When tetragonal GaAlP2 (P-4m2, No. 115) is calculated with PBEsol, the cell parameter a is 3.857 angstrom, the lattice parameter c is 5.447 angstrom, the density is 3.251 g/cm3, the average distance from each atom to its closest neighbor is 2.361 angstrom, the shortest P–neighbor distance in the first coordination shell is 2.360 angstrom and the longest P–X distance (X = first-shell neighbor) is 2.361 angstrom. We ran PBEsol on RhPtNiAl3 (P4mm) and found that its cell parameter a is 2.935 angstrom, its lattice parameter c is 9.108 angstrom, its density is 9.261 g/cm3 and its average distance from each atom to its closest neighbor is 2.542 angstrom.